Crystal; Case; Functional; Remark; Work function after adsorption [eV]
bare Cu(100); adsorbed product of the step H2O → OH* + H* (H2O dissociates at a bond to H), coverage 0.99 per nm²; r2SCAN on r2SCAN+rVV10 geometries; the product may have lower forms; 4.21
Au(111) (clean surface); adsorbed product of the step SiH2Cl2 → SiH2Cl* + Cl*, surface coverage 0.86 nm⁻²; r2SCAN on r2SCAN+rVV10 geometries; "the real surface's full reconstruction is left out; the product may have lower forms"; 5.39
clean C54-TiSi2(001); intact adsorbed Ti(OiPr)4, surface coverage 0.64 nm⁻²; r2SCAN on r2SCAN+rVV10 geometries; "the thin slab distorts; the surface is metastable, as it has a lower form"; 3.34
Ir(111) (clean surface); intact adsorbed W(NtBu)2(NMe2)2, surface coverage 0.63 nm⁻²; r2SCAN on r2SCAN+rVV10 geometries; -; 3.91
Ag(111) (clean surface); adsorbed product of the step H2O → OH* + H* (H2O dissociates at a bond to H), surface coverage 0.87 nm⁻²; r2SCAN on r2SCAN+rVV10 geometries; the product may have lower forms; 4.28
bare Ta(110); adsorbed product of the step WCl5 → WCl4* + Cl*, coverage 0.81 per nm²; r2SCAN on r2SCAN+rVV10 geometries; the product may have lower forms; 3.95
Mo(110) (clean surface); adsorbed product of the step Ti(NMe2)3* → Ti(NMe2)2* + NMe2* (earlier: Ti(NMe2)4 dissociates at its bond to NMe2), surface coverage 0.89 nm⁻²; r2SCAN on r2SCAN+rVV10 geometries; the product may have lower forms; 3.05
Pt(111) (clean surface); intact adsorbed EtOH, surface coverage 0.94 nm⁻²; r2SCAN on r2SCAN+rVV10 geometries; -; 4.91